## Ir3Ti (P6_3/mmc), (10-10) facet, 9.5 Å thick film
r2SCAN+SOC results
E_surf: 2.74 J m-2

## Al2Au2Zr (P4/nmm), (100) facet, 8.1 Å thick film
HISS results
remark: doubtful: it includes the strain energy of another functional's geometry
E_surf: 1.59 J m-2

## HfRuPdGa (I-4m2), (100) surface, 6.3 Å film
r2SCAN+rVV10 results
E_surf: 2.36 J m-2

## Y2Ge3N4O3 (P-42_1m), (100) facet, 11.7 Å thick film
GGA-PBEsol results
E_surf: 1.76 J m-2